Simulation summary

r2SCAN meta-GGA gives ruthenium substituted on a Ti site at the CSL interface between C54-type TiSi2(001) and Ta-terminated WC-type TaN(0001) (1 solute per 1.38 nm², 7:19 surface-cell coincidence, twist 4.2°, TaN strain -1.2% and -1.8%, axes set so that a < b < c) (remark: not checked against measurements; an idealized interface, with no sites tried inside the TaN; the host has moments that may be an artifact) a segregation energy at the most stable site, relative to a substitutional site in bulk TiSi2 (negative = favorable segregation) of -0.76 eV.

DFT (PBEsol) predicts that Ni substituting for Si at the (131) twin boundary in C54 TiSi2 (one solute atom per 0.73 nm², with a the shortest axis and c the longest) (remark: not checked against measurements) has a segregation energy at the most stable site, relative to a substitutional site in bulk TiSi2 (negative = favorable segregation) of -1.20 eV.